First-principles data

Si, F at an interstitial site paired with C at an interstitial site, charge 0, Cs symmetry, local vibrational mode: the highest of 3 | HSE06 at r2SCAN's lattice | harmonic wavenumber for a supercell of 64 lattice sites with single-k-point sampling 901 1/cm
β-Si3N4 (P63/m), B on Si's site, charge 0, Cs symmetry, local vibrational mode: the highest of 2, in a phonon gap | RPBE at r2SCAN's lattice (remark: its lab check passed, but had no case like this) | harmonic wavenumber for a supercell of 84 lattice sites with single-k-point sampling 822 1/cm
amorphous SiO2 surface with 4.1 OH groups per nm², band of the rock of CH3 bonded to Si (2 modes per cell) at the reacting site after the step O-H* + SiMe2(NMe2)2 → O-SiMe(NMe2)2* + CH4, 1.5 nm² per periodic cell | rev-vdW-DF2 (remark: such values missed their lab check in r2SCAN+rVV10; one small patch, and a learned potential made the glass; the product may have lower forms) | intensity-weighted band center in the harmonic approximation 786 1/cm
baddeleyite (ZrO2), H at an interstitial site paired with a Si dopant on a Zr site, charge -1, C1 symmetry, local vibrational mode: the 2nd highest of 6, a bend or wag of H across its bond to Si | HSE06 at r2SCAN's lattice (remark: its lab check passed, but had no case like this) | harmonic wavenumber ν̃ 965 1/cm
alpha-Al2O3, N dopant on an O site paired with a C dopant on an O site, charge -1, C1 symmetry, local vibrational mode: the only one | RPBE at r2SCAN's lattice (remark: its lab check passed, but had no case like this) | harmonic wavenumber ν̃ 990 1/cm
GaN, H at an interstitial site paired with a Ge dopant on a Ga site, charge 0, Cs symmetry, local vibrational mode: the 2nd highest of 3 | r2SCAN meta-GGA | harmonic wavenumber ν̃ 1389 1/cm | harmonic wavenumber with deuterium substituted for the hydrogen atom of the defect 1012 1/cm
hydroxylated monoclinic HfO2(-111), with 2.3 terminal OH and 2.3 bridging OH per nm², band of the bend of OH bonded to two Hf (the higher in wavenumber of 2 such; 3 modes per cell) at the reacting site before the step O-H* + HfI4 → O-HfI3* + HI, 1.3 nm² cell | r2SCAN+rVV10 (remark: such values missed their lab check in r2SCAN+rVV10) | intensity-weighted band center in the harmonic approximation 1087 1/cm | vibrational wavenumber in the harmonic approximation with hydrogen exchanged for deuterium 788 1/cm
4H-SiC, Si antisite on the C site paired with a Mg dopant on a Si site, 4H polytype, charge 0, C3v symmetry, local vibrational mode: the 2nd highest of 2, mostly of atoms other than the defect's Mg, 2-fold degenerate, in a phonon gap | RPBE at r2SCAN's lattice (remark: its lab check passed, but had no case like this) | harmonic wavenumber ν̃ 635 1/cm
NH2/H-terminated AlN(10-10) (one NH2 on each surface Al, one H on each surface N), band of the scissor of CH2 bonded to C and N (mixed with the antisymmetric deformation of CH3 bonded to C; antisymmetric deformation of CH3 bonded to N; 3 modes per cell) at the reacting site after the step N-H* + Hf(NEtMe)4 → N-Hf(NEtMe)3* + HNEtMe, 0.9 nm² per periodic cell | r2SCAN+rVV10 (remark: noisy force constants; the product may have lower forms) | intensity-weighted band center in the harmonic approximation 1475 1/cm | vibrational wavenumber in the harmonic approximation with hydrogen exchanged for deuterium 1059 1/cm
bare ruthenium (0001) substrate, band of the C-H stretch of CH3 bonded to N (the 4th highest in wavenumber of 5 such; 2 modes per cell) at the reacting site after the step Hf(NMe2)4 → Hf(NMe2)3* + NMe2*, 1.0 nm² per periodic cell | r2SCAN+rVV10 (remark: such values missed their lab check in r2SCAN+rVV10; the product may have lower forms) | intensity-weighted band center in the harmonic approximation 2832 1/cm | Morse-corrected vibrational frequency 2693 1/cm | vibrational wavenumber in the harmonic approximation with hydrogen exchanged for deuterium 2046 1/cm
diamond-cubic Ge (Fd-3m), interstitial H next to interstitial O, at the measured lattice, charge +1, C2 symmetry, local vibrational mode: the 4th highest of 5 | r2SCAN meta-GGA | harmonic wavenumber ν̃ 391 1/cm | harmonic wavenumber with deuterium substituted for the hydrogen atom of the defect 384 1/cm | harmonic wavenumber after ¹⁶O → ¹⁸O isotopic substitution of the defect's oxygen 377 1/cm
InGaZnO4 (P2/m), Mg on Zn's site next to interstitial O, Ga and Zn ordered in rows, charge +2, C1 symmetry, local vibrational mode: the only one | RPBE at r2SCAN's lattice (remark: its lab check passed, but had no case like this) | harmonic wavenumber ν̃ 838 1/cm